Computed values

Compound, Symmetry, System, Theory, Remark, Result
MgPb3Cd2O6, P4mm, at 3 GPa, rev-vdW-DF2, -, unit cell dimension a 4.073 Å; c-axis lattice parameter 11.43 Å; calculated density 8.466 g cm⁻³; mean nearest-neighbour (NN) spacing 2.210 Å; mean distance d_avg of the 4 nearest atoms from the Pb site 2.358 Å
HfTiW2Mo2, Imm2, -, DFT-LDA, doubtful: it includes the strain energy of another functional's geometry, formation energy per atom -0.06 eV per atom
Bi4SSe5, -, sheet, HSE06@PBE, -, theoretical minimum vertical band gap 1.734 eV
Hg4SeTe3, R3m, -, PET-MAD-S 1.6+D3(BJ) (machine-learned potential), -, bulk modulus B 42 GPa
Zr4SiC, Imma, on the lattice of Ti4SiC, DFT (PBEsol), -, mean nearest-neighbour (NN) spacing 2.263 Å; avg. 1NN shell distance (Zr site) 2.228 Å
CsRbAuInCl6, F-43m, -, PET-MAD-S 1.6 (machine-learned potential), -, mean atomic volume 28.9 Å³ per atom
Zn8S7Te, P3m1, -, DFT (PBEsol), -, mean atomic volume 20.2 Å³ per atom
Hg4S2TeSe, P-4m2, -, Stillinger-Weber (force field), -, mean atomic volume 27.8 Å³ per atom
GaAsSe2Te, -, 2D sheet, DFT (PBE), doubtful, E_vac − E_VBM 5.38 eV
GaAlAsSb, R3m, -, DFT (PBE), -, c33 114.5 GPa; c44 30.11 GPa
Ni6Si4P, P21/m, -, DFT (PBE), -, unit cell dimension a 5.798 Å; lattice constant b 3.172 Å; c-axis lattice parameter 14.57 Å; lattice angle β of the conventional cell 93.70 degrees
TaNbMo2P4, P3m1, +5.4% shear strain between [1-100] and [0001], SevenNet-l3i5 (machine-learned potential), -, total energy per atom referenced to zero strain 19.63 meV atom⁻¹; shear component of the stress tensor 7.511 GPa